Computed values

DFT-LDA run on Ga4Al3P4As3 [R3m, #160], lead replacing aluminum (site 3 of 3), 1/9 substitution (remark: doubtful) finished: cell spin magnetic moment = 0.000 Bohr magnetons, maximum atom-resolved spin moment = 0.000 Bohr magnetons
PET-OMAD-S (machine-learned potential) run on magnesium tin telluride (MgSn5Te6) [C2/m, #12] finished: volume per atom = 30.2 Å^3/atom
DFT (r2SCAN) run on IrCu [C2/m], (100) surface, 4.3 Å film finished: γ_surf = 1.95 J/m^2
DFT (PBEsol) run on intermetallic Ti2MoCo [P4/mmm, #123], nickel replacing cobalt, 1/8 substitution finished: density of states N(E) averaged over approximately E_F ± 0.4 eV = 0.870 states/eV per atom, cell spin magnetic moment = 0.000 Bohr magnetons, maximum atom-resolved spin moment = 0.000 Bohr magnetons
EAM (force field) run on intermetallic Ta8NiPt3 [P422, #89] finished: v_t (polycrystal) = 1.806 km s⁻¹, elastic-constant Debye temperature T_D = 234.6 K
r²SCAN+D3(BJ)-ATM run on ordered MoS1.5Te0.5 [C2/m, #12], 2D form, 1 layer thick finished: electron effective mass = 0.56 mₑ
DFT (r2SCAN) run on intermetallic Zr4Ag [I4/mmm, #139], gold replacing silver, 1/5 substitution finished: lattice parameter a = 3.214 Å, cell parameter along the c axis = 21.22 Å, ⟨d⟩ from the doped site to its 12 NNs = 3.081 Å, change in cell volume per atom = -0.128 %
DFT (r2SCAN) run on Rb2NaLiTe2 [P-4m2], I substituting for Te, 1 in 8 finished: lattice parameter a = 5.129 Å, cell parameter along the c axis = 8.403 Å, ⟨d⟩ from the doped site to its 4 NNs = 3.386 Å, change in cell volume per atom = 4.530 %
hybrid DFT (HSE06) run on LaOH [F-43m, #216] finished: volume per atom = 15.1 Å^3/atom
DFT (PBEsol) run on Au3Sb2 [R-3m], (11-20) surface, 4.0 Å film finished: density of states N(E) averaged over approximately E_F ± 0.2 eV = 0.476 states/eV per atom
DFT (r2SCAN) run on intermetallic RuRh2Pd [R-3m, #166] finished: density of states N(E) averaged over approximately E_F ± 0.2 eV = 0.979 states/eV per atom, average v_F = 5.232 10⁵ m/s
MACE-MPA-0 (machine-learned potential) run on lanthanum rhodium germanide (La8RhGe5) [I-4, #82], neutral rhodium-on-lanthanum antisite defect (9-fold site), relative to the pure elements, supercell of 28 atoms finished: E_f = 1.42 eV
hybrid DFT (HSE06) run on scandium hafnium niobium nitride (Sc2Hf3NbN6) [C2/m, #12], neutral scandium-on-hafnium antisite defect (site 2 of 2), relative to the pure elements, supercell of 36 atoms (remark: doubtful: it includes the strain energy of another functional's geometry) finished: E_f = -0.69 eV
PET-OMAD-S (machine-learned potential) run on Hg4ZnSe4Te [Imm2, #44] finished: minimum optical phonon frequency ω_min at the Γ point (imaginary modes negative) = 14.21 cm-1
hybrid DFT (HSE06) run on intermetallic RhAg8 [I4/mmm, #139] finished: density of states N(E) averaged over approximately E_F ± 0.4 eV = 0.326 states/eV per atom
DFT (PBEsol) run on Au7CuIn2Sb2 [Fmmm], Ag substituting for Au (6-fold site), 1 in 14 finished: density of states N(E) averaged over approximately E_F ± 0.4 eV = 0.379 states/eV per atom
DFT (r2SCAN) run on intermetallic Au2In2SnBi [Cm, #8] finished: density of states N(E) averaged over approximately E_F ± 0.4 eV = 0.405 states/eV per atom, E_mix (ref. AuInBi and AuInSn, both R-3m) = 3.723 meV per atom
PET-MAD-S 1.6 (machine-learned potential) run on BaCaCdPAs [Cmc21, #36] finished: VRH shear modulus G = 29.76 GPa, Young's modulus (Voigt–Reuss–Hill average) = 73.04 GPa, ν (Hill average) = 0.227, polycrystalline longitudinal elastic wave velocity v_l = 4.200 km s⁻¹, v_t (polycrystal) = 2.495 km s⁻¹, elastic-constant Debye temperature T_D = 272.5 K
DFT (PBEsol) run on In7As3Sb4 [R3m, #160] finished: VRH shear modulus G = 21.52 GPa, Young's modulus (Voigt–Reuss–Hill average) = 56.01 GPa, single-crystal elastic constant C11 = 79.18 GPa, single-crystal elastic constant C12 = 33.45 GPa, single-crystal elastic constant C13 = 28.01 GPa
HSE06+D3(BJ) run on Sb3AsTe3 [C2/m], neutral Te-on-Sb antisite (site 3 of 3), 42-atom cell finished: density of states N(E) averaged over approximately E_F ± 0.4 eV = 0.190 states/eV per atom
DFT (r2SCAN) run on cerium sulfide (CeS2) [P4/nmm, #129] finished: density of states N(E) averaged over approximately E_F ± 0.4 eV = 1.706 states/eV per atom
r²SCAN+D3(BJ)-ATM run on zinc-blende AlAs [F-43m], Nb substituting for Al, 1 in 27 finished: cell spin magnetic moment = 2 Bohr magnetons, maximum atom-resolved spin moment = 1.306 Bohr magnetons
DFT (PBEsol) run on scandium silver tin sulfide (ScAgSnS3) [Cmcm, #63], (010) surface, 6.8 Å thick layer finished: γ_surf = 0.21 J/m^2
DFT (r2SCAN) run on nickel germanide (NiGe) [P4/nmm, #129], (001) surface, 19.2 Å thick layer finished: vacuum work function = 4.77 eV